First-principles data

Compound  Space group  Case  Theory  Remark  Strain perpendicular to the (0001) plane [%]
ZnTe  P63mc  -2% biaxial strain in the (0001) plane  PBEsol  -  1.240
ordered Ba0.5Sr0.5O  No. 166  -1.5% (0001) biaxial strain  PBE  -  1.007
ordered W0.5Mo0.5Se2  No. 187  +1% (0001) biaxial strain  PBE+D3(BJ)  -  -0.390
AsRuO3  No. 160  +0.8% (0001) biaxial strain  LDA  -  -1.271
Al2AsSb  P3m1  -2% biaxial strain in the (0001) plane  PBEsol  -  1.014
SnPt3SSe7  P3m1  +0.8% biaxial strain in the (0001) plane  PBE+D3(BJ)  -  -1.291
VAl3O6  R3  -2% biaxial strain in the (0001) plane  PBE  -  1.313
InGaN2  P3m1  -1.2% biaxial strain in the (0001) plane  PBEsol  -  0.724
ordered CdSe0.5Te0.5  No. 160  -3.6% (0001) biaxial strain  PBEsol  -  3.247
Bi2SbTe3  No. 156  +1% (0001) biaxial strain  PBE+D3(BJ)  -  -1.093
VPtSSe3  No. 156  -1.6% (0001) biaxial strain  PBE+D3(BJ)  -  2.194
PtCu2  P-3m1  +1.5% biaxial strain in the (0001) plane  PBE  -  -1.232
graphite (C)  No. 194  +1% (0001) biaxial strain  r²SCAN+rVV10  -  0.224
scandium bismuth iron oxide ScBi2FeO6  No. 146  +1% (0001) biaxial strain  PBEsol  -  -0.848
scandium gallium aluminum oxide Sc2GaAlO6  No. 187  -1.2% (0001) biaxial strain  PBEsol  -  1.157
SiC  No. 186  +1% (0001) biaxial strain  PBEsol  -  -0.205
PtAu intermetallic  No. 166  +0.8% (0001) biaxial strain  PBEsol  -  -0.912
cobalt aluminum silicide Co4Al3Si  No. 146  +1.6% (0001) biaxial strain  PBE  -  -1.012
ordered NiGe0.25Si0.75  No. 146  -1.2% (0001) biaxial strain  r2SCAN  -  1.287
barium strontium titanium oxide BaSrTi2O6  No. 160  -1% (0001) biaxial strain  PBEsol  -  0.462
HfSiC2  No. 186  +0.8% (0001) biaxial strain  PBEsol  -  -0.754
ReRu9 intermetallic  No. 187  -1% (0001) biaxial strain  LDA  -  0.528
ordered PbS0.6Te0.4  No. 166  -0.8% (0001) biaxial strain  PBEsol  -  0.884
Mg2Zn4SSe5  No. 156  -0.8% (0001) biaxial strain  PBE  -  0.506
yttrium scandium indium nitride YSc2In2N5  No. 160  +1% (0001) biaxial strain  PBEsol  -  -0.567
cobalt manganese oxide CoMnO3  No. 148  -1.6% (0001) biaxial strain  PBEsol  not the ground state  1.528
Ge2Sc2Te5  P-3m1  +2.4% biaxial strain in the (0001) plane  rVV10  -  -1.849
zirconium tungsten tin sulfide ZrWSn2S4  No. 187  +0.75% (0001) biaxial strain  rev-vdW-DF2  -  -0.344
In3Ga3Al2As8  P3m1  +1.2% biaxial strain in the (0001) plane  PBE  -  -0.544
CoNi5O6  P-3m1  -1.2% biaxial strain in the (0001) plane  PBEsol  -  1.562
BaSr2Ti3O9  P-3m1  -1% biaxial strain in the (0001) plane  PBE  -  0.592
sodium bismuth sulfide NaBiS2  No. 166  +0.8% (0001) biaxial strain  PBEsol  -  -0.697